Simulation summary

With ωB97M-V/SMD//B3LYP-D4, we obtain for the first intermediate in the aqueous cleavage of the Si-O bond of Si(OH)3-OAl(OH)2(H2O) (a cluster model of a silicate of Al) by HF2⁻ (3 further explicit waters, etchant at 1 mol/L, associative path; at this point: adduct) a Wiberg bond order of the new Si–F bond of 0.34.
Calculations on the intermediate in the aqueous cleavage of the Si-F bond of Si(OH)3-F by acid hydrolysis with H3O⁺ (no further explicit waters, etchant at 1 mol/L, associative path; at this point: adduct) with ωB97M-V/SMD//B3LYP-D4 yield a Si–F(leaving group) Wiberg bond index of 0.62, an IAO partial charge of the central Si of 1.99 e and an IAO-derived partial atomic charge on the F being displaced of -0.58 e.